According to r²SCAN, TaTiNb$_{22}$ (C2/m, monoclinic) has a Ti–neighbour distance averaged over the 8 closest atoms of 2.872 Å and a Ta–neighbour distance averaged over the 8 closest atoms of 2.865 Å.
At the r²SCAN level, ZrTiNi$_4$Si$_{12}$ (C2/m, monoclinic) shows a Ti–neighbour distance averaged over the 8 closest atoms of 2.652 Å and a Zr–neighbour distance averaged over the 8 closest atoms of 2.711 Å.
At the r²SCAN level, TaTi$_4$WRu$_6$ (Imm2, orthorhombic) shows a Ti–neighbour distance averaged over the 8 closest atoms of 2.669 Å.